DFT (r2SCAN) run on Ni12Hf3Sc (No. 229) finished: spin polarization of the current (negative for minority spin) = 0.00 %, lowest plasma frequency ωp along any direction = 3.15 eV, maximum plasma frequency over all directions = 3.15 eV, resistivity × mean free path (ρλ) = 32.2 10⁻¹⁶ Ω m², ρλ along the best axis = 32.2 10⁻¹⁶ Ω m², resistivity scaling figure of merit ρ0 × λ (worst axis) = 32.2 10⁻¹⁶ Ω m²
DFT (r2SCAN) run on Al3FeNb2 (No. 63) finished: spin polarization of the current (negative for minority spin) = 14 %, lowest plasma frequency ωp along any direction = 2.51 eV, maximum plasma frequency over all directions = 2.95 eV, resistivity × mean free path (ρλ) = 20.9 10⁻¹⁶ Ω m², ρλ along the best axis = 18.3 10⁻¹⁶ Ω m², resistivity scaling figure of merit ρ0 × λ (worst axis) = 25.1 10⁻¹⁶ Ω m²
DFT (r2SCAN) run on L12 yttrium trialuminide finished: spin polarization of the current (negative for minority spin) = 0.00 %, lowest plasma frequency ωp along any direction = 5.98 eV, maximum plasma frequency over all directions = 5.98 eV, resistivity × mean free path (ρλ) = 14.3 10⁻¹⁶ Ω m², ρλ along the best axis = 14.3 10⁻¹⁶ Ω m², resistivity scaling figure of merit ρ0 × λ (worst axis) = 14.3 10⁻¹⁶ Ω m²
DFT (r2SCAN) run on CaCu5-type Ni5Th finished: spin polarization of the current (negative for minority spin) = 11 %, lowest plasma frequency ωp along any direction = 3.43 eV, maximum plasma frequency over all directions = 4.09 eV, resistivity × mean free path (ρλ) = 12.4 10⁻¹⁶ Ω m², ρλ along the best axis = 9.9 10⁻¹⁶ Ω m², resistivity scaling figure of merit ρ0 × λ (worst axis) = 14.3 10⁻¹⁶ Ω m²